Formula; Symmetry; Case; Method; Computed band gap [eV]; observed
(11-20) VMoC surface; P3m1, trigonal; 7.4 Å thin film; HSE06 hybrid DFT; 0.0; bulk VMoC (hexagonal): band gap = 0 eV (a metal, no gap)
Cu2Al3; P-3m1; (11-20) surface, 8.2 Å film; HISS; 0.0; -